Simulation summary

At the DFT (r2SCAN) level, Zr2Cu2Si2AsP (P4mm) shows a formation energy from the elements of -0.73 eV/atom.

At the r²SCAN+rVV10 level, Ac2LaNa3Te6 (C2/m, #12) shows a formation energy from the elements of -1.65 eV/atom.

According to DFT (r2SCAN), Y3MgZn2 (P4/mmm) has a formation energy from the elements of -0.29 eV/atom.

At the DFT (r2SCAN) level, CO7Pr2Si (P-1, #2) shows a formation energy from the elements of -3.04 eV/atom.

At the r²SCAN+U level, Bi2FeO8Sb (Cmmm, #65) shows a formation energy from the elements of -1.34 eV/atom.

At the r²SCAN+rVV10 level, AgB2Br8K (R-3, #148) shows a formation energy from the elements of -0.77 eV/atom.

According to DFT (r2SCAN), CeAg2S3 (Cmmm) has a formation energy from the elements of -1.07 eV/atom.

At the r²SCAN+rVV10 level, La3SnO (Pm-3m) shows a formation energy from the elements of -1.72 eV/atom.